Simulation summary

r2SCAN predicts that Ga<sub>3</sub>Sc<sub>2</sub> (Fdd2) has a real dielectric function ε<sub>1</sub>(633 nm) of -3.1 and an ε<sub>2</sub> at 633 nm of 20.
r2SCAN predicts that AgRh<sub>3</sub>Sr<sub>2</sub>Sb<sub>4</sub> (P-4m2) has a real dielectric function ε<sub>1</sub>(633 nm) of -4.4 and an ε<sub>2</sub> at 633 nm of 8.0.
r2SCAN gives W<sub>3</sub>NbTa<sub>4</sub> (Pmmm) a real dielectric function ε<sub>1</sub>(633 nm) of -2.8 and an ε<sub>2</sub> at 633 nm of 15.
r2SCAN predicts that Ni<sub>4</sub>YLa<sub>3</sub> (Pmm2) has a real dielectric function ε<sub>1</sub>(633 nm) of -0.19 and an ε<sub>2</sub> at 633 nm of 21.
r2SCAN predicts that Ir<sub>3</sub>MgY<sub>2</sub>Ge<sub>4</sub> (P-4m2) has a real dielectric function ε<sub>1</sub>(633 nm) of -4.0 and an ε<sub>2</sub> at 633 nm of 12.
r2SCAN+rVV10 predicts that Rh<sub>4</sub>InTe<sub>8</sub> (F-43m) has a real dielectric function ε<sub>1</sub>(633 nm) of 8.8 and an ε<sub>2</sub> at 633 nm of 14.
r2SCAN predicts that La<sub>6</sub>N<sub>5</sub>S (C2/m) has a real dielectric function ε<sub>1</sub>(633 nm) of 6.7 and an ε<sub>2</sub> at 633 nm of 2.7.
r2SCAN predicts that LaCa<sub>5</sub> (P4/mmm) has a real dielectric function ε<sub>1</sub>(633 nm) of -9.5 and an ε<sub>2</sub> at 633 nm of 6.6.